Crystal & Case & Functional & Mean bond length from Y to F [Å] & Mean bond length from Y to hydroxide [Å] & Mean bond length from Y to water [Å] & Number of hydrogen bonds donated to the outer waters & Number of hydrogen bonds accepted from the outer waters \\
\hline
aqueous [YF2(OH)(H2O)5] complex & singlet, square-antiprismatic coordination & B3LYP-D4/C-PCM with 12 explicit outer waters & 2.239 & 2.283 & 2.486 & 9 & 8 \\